Calculated properties

r2SCAN on HSE06 geometries run on MgO in Fm-3m, Ni on Mg's site, charge 0, spin 1, about Oh symmetry, nucleus: Mg with 6 O at 2.10 Å, 4.21 Å from the atom with the most spin, mean of 6 alike finished: e²qQ/h for ²⁵Mg = 0.51 MHz, N↑ − N↓ in the atom's Voronoi cell = 0.004 electrons
HSE run on θ-Al₂O₃, complex formed by substitutional Si on the Al site and substitutional Mg on the Al site, charge +1, spin 1/2, on the Al site with 4 O at a mean 1.77 Å and the Al site with 6 O at a mean 1.93 Å, about C1 symmetry, nucleus: Mg with 6 O at 1.98 to 2.12 Å, part of the defect, 2.12 Å from the atom with the most spin (remark: HSE06, which gave the structure, may spread the hole too far) finished: e²qQ/h for ²⁵Mg = 5.91 MHz, η_EFG = 0.57, N↑ − N↓ in the atom's Voronoi cell = -0.003 electrons, s-orbital spin population in the atom's PAW sphere = -0.001 electrons, p-orbital spin population in the atom's PAW sphere = -0.001 electrons
PBEsol on HSE06 geometries run on monoclinic Ga₂O₃, complex formed by a native Ga interstitial and substitutional Mg on the Ga site, charge +1, spin 1/2, on the Ga site with 6 O at a mean 2.00 Å, about C1 symmetry, nucleus: Mg with 6 O at 2.01 to 2.17 Å, part of the defect, 3.22 Å from the atom with the most spin (remark: this charge is never the stable one; the sign means little, as η is near 1) finished: e²qQ/h for ²⁵Mg = -2.76 MHz
PBEsol on HSE06 geometries run on polar orthorhombic HfO₂ in Pca2₁, complex formed by H at an interstitial site and substitutional Mg on the Hf site, charge 0, spin 1/2, about C1 symmetry, nucleus: Mg with 7 O at 2.05 to 2.41 Å and 1 H at 2.16 Å, part of the defect, 2.1 Å from the atom with the most spin (remark: this charge is never the stable one; the electron may be partly the host's own) finished: e²qQ/h for ²⁵Mg = 7.17 MHz, N↑ − N↓ in the atom's Voronoi cell = -0.004 electrons